Simulation summary

formula & symmetry & theory & avg. Bader vol. (F) [Å3] \\
\hline
C11H10F3IN2O3S & P-1 & r2SCAN+rVV10 & 15.7 \\